{"formula": "monoclinic HfO2", "sg": "P2_1/c", "case": "nearest-neighbor Ba_Hf–Ti_Hf pair, charge -1, spin 1/2, about C1 symmetry, nucleus: Hf with 7 O at 1.98 to 2.31 Å, 2.23 Å from the atom with the most spin", "xc": "r²SCAN on HSE06 geometries", "remark": "this charge is never the stable one; the isotropic part lacks core polarization", "¹⁷⁷Hf isotropic hyperfine parameter a_iso [MHz]": -16.6, "dipolar ¹⁷⁷Hf hyperfine coupling constant T (A∥ = a_iso + 2T) [MHz]": 0.55}
{"formula": "zircon-type HfSiO4", "case": "nearest-neighbor F_O–Ti_Hf pair, charge 0, spin 1/2, about Cs symmetry, nucleus: Hf with 8 O at 2.11 to 2.27 Å, 3.57 Å from the atom with the most spin", "xc": "DFT-HSE06", "remark": "hardly checked against measurements for such a metal; the isotropic part lacks core polarization", "¹⁷⁷Hf isotropic hyperfine parameter a_iso [MHz]": 8.93, "dipolar ¹⁷⁷Hf hyperfine coupling constant T (A∥ = a_iso + 2T) [MHz]": 0.44}
{"formula": "HfZrO4", "sg": "Pc", "case": "nearest-neighbor Sc_Hf–Ta_Hf pair, polar orthorhombic phase, Hf and Zr in alternate (001) planes, charge +1, spin 1/2, about C1 symmetry, nucleus: Hf with 7 O at 2.04 to 2.25 Å, 2.25 Å from the atom with the most spin", "xc": "r²SCAN on HSE06 geometries", "remark": "the isotropic part lacks core polarization", "¹⁷⁷Hf isotropic hyperfine parameter a_iso [MHz]": -15.0, "dipolar ¹⁷⁷Hf hyperfine coupling constant T (A∥ = a_iso + 2T) [MHz]": -0.50}